First-principles data

We ran PBEsol on monoclinic ZrO2, space group P21/c, doped with holmium (12.5% of cation sites) and containing 3.12% compensating oxygen vacancies (0 GPa, Zr28Ho4O62 quasirandom supercell, single configuration) (remark: not checked against measurements) and found that its average ion-clamped dielectric constant ε_∞ is 5.12.
We ran r2SCAN with a full core hole on an O atom (neighbours In at 2.13 Å (which has 5 O), In at 2.14 Å (6 O), In at 2.26 Å (5 O)) in amorphous-phase In2O3 (quenched sample no. 5, free of defects, convolved with a 1 eV broadening function, energies calibrated on the observed peak of ZnO) (remark: such values missed their lab check; a learned potential made the glass) and found that its onset energy of the oxygen K-edge NEXAFS spectrum at the 0.25 Mb level is 530.94 eV, its center of mass of the O K-edge XAS spectrum between 528 and 548 eV is 538.20 eV, its position of the 1st of 3 absorption peaks at the O K edge is 532.9 eV, its hν at the 2nd of 3 O K-edge absorption maxima is 538.5 eV and its O K-edge photoabsorption peak location (no. 3 of 3) is 545.7 eV.
We ran r2SCAN on an H atom (neighbours Ga at 1.55 Å (which has 3 O); nearest O at 2.54 and 2.67 Å) at interstitial H (charge -1; as H on metal; nearest metals Ga at 1.5 Å, Zn at 2.4 Å, Ga at 2.5 Å, Ga at 2.9 Å and Ga at 3.3 Å) in amorphous Ga-Zn-O with Ga:Zn = 2:1 (remark: such values missed their lab check, which had only other elements; a learned potential made the glass; usually not the lowest form at this charge) and found that its ²H C_Q is 0.079 MHz and its asymmetry η_Q of the quadrupole coupling tensor is 0.04.
When the hydrolytic splitting of the B(OH)2-OSi(OH)3 cluster (borosilicate glass model) at its B-O linkage by H3O⁺ in acidic aqueous solution (4 additional explicit water molecules, 1 M etchant, associative mechanism) is calculated with r2SCAN-D4/SMD//B3LYP-D4 (remark: this method missed its lab check; probably too high, as the hydronium must stay beside the bond), the Gibbs free energy of activation ΔG‡ at 25 °C for the greatest climb from the reactants or any previously reached minimum is 56.6 kJ mol⁻¹ and the log10 of the Eyring rate constant per bond (s⁻¹) at 25 °C and 1 M etchant is 2.9.